Calculated properties

Crystal & Symmetry & Functional & Remark & Excess enthalpy over a mechanical mixture of Fddd SrN₆ and Fddd CaN₆ [meV/atom] \\
\hline
ordered Sr₀.₅Ca₀.₅N₆ & No. 22 & TPSS & doubtful: it includes the strain energy of another functional's geometry & 1.877 \\